r²SCAN gives Mg$_{6}$Pt$_{5}$Cu in #10 a bulk modulus of 124 GPa.

r²SCAN+rVV10 predicts that Cs$_{2}$BeBr$_{4}$ in #11 has a nearest neighbours (Be–Br) of 2.18 Å and a nearest neighbours (Cs–Br) of 3.50 Å.

r²SCAN shifted to the HSE06 gap predicts that LiTlUS3 in Cmcm has a calculated onset above band gap of 0.37 eV, an onset of direct absorption at 10 per μm of 3.12 eV, a direct absorption at 589 nm of 0.00 per μm and an efficiency of an ideal solar cell 0.5 μm thick by direct absorption of 11.2 %.

r²SCAN gives Co4Si in P-1 a magnetisation of 1.35 T and a spin polarisation at Fermi level of -56 %.

r²SCAN+rVV10 predicts that antiperovskite Sr$_{3}$GeO in #62 has a formation energy of -1.64 eV per atom.

r²SCAN+SOC predicts that CH$_{3}$OSCl in #14 has a r2SCAN gap with the coupling of 2.35 eV.

r²SCAN predicts that Y9Mg4Co in P63/mmc has a volume of 28.3 Å³ per atom.

r²SCAN predicts that Y$_{2}$ZrRu in #44 has a mean Bader charge (Y) of 1.23 e, a mean Bader charge (Zr) of 0.04 e and a mean Bader charge (Ru) of -2.50 e.